DFT results

- LiAc2CoO6 (space group I4/mmm): r2SCAN+U Co spin moment magnitude (with SOC) 1.66 μB
- Co2Pd8Pt (space group C2/m, No. 12): r2SCAN calculated band-gap energy 0.00 eV
- MgPd2Sb (space group P63/mmc, No. 194): r2SCAN intraband plasma frequency 4.82 eV, √⟨v_F²⟩ 7.80 ×10⁵ m/s, figure of merit ρ0λ 16.7 ×10⁻¹⁶ Ω m², minimum plasma energy ħω_p 4.29 eV, ωp,max 5.75 eV, best-axis ρλ 12.1 ×10⁻¹⁶ Ω m²
- Rb4Fe2O5 (space group C2/c, No. 15): r2SCAN+U NN Fe–O separation 1.82 angstrom, NN Rb–O separation 2.73 angstrom
- MnIrPd6 (space group Fm-3m, No. 225): r2SCAN C11 246 GPa, C12 171 GPa, C44 107 GPa
- Ag3Zn6Al (space group P21/m, No. 11): r2SCAN intraband plasma frequency 6.59 eV, √⟨v_F²⟩ 10.4 ×10⁵ m/s, figure of merit ρ0λ 12.4 ×10⁻¹⁶ Ω m², minimum plasma energy ħω_p 6.46 eV, ωp,max 6.75 eV, best-axis ρλ 12.2 ×10⁻¹⁶ Ω m²
- LiPtBi2 (space group P-3m1): r2SCAN width of the hyperbolic region 0.00 eV, avg. Im ε_inter for λ from 800 to 2500 nm 31
- Mg3PtCu2 (space group P-3m1): r2SCAN (remark: metallic, and in good metals electrons carry most of the heat) bulk-to-shear modulus ratio 2.56, longitudinal wave velocity 4.46 km/s, transverse elastic wave velocity vt 2.26 km/s, Debye velocity 2.54 km/s, Debye temperature 304 K, κL,min 0.81 W/(m K)